Calculated properties

We ran r2SCAN+rVV10 on a single Pt adatom at an A step (with a square microfacet) of Al(111) (remark: this method missed its lab check on metal adatoms; one such structure, met by chance) and found that its free-atom-referenced adsorption energy once the atom has entered or restructured the surface is -7.981 eV.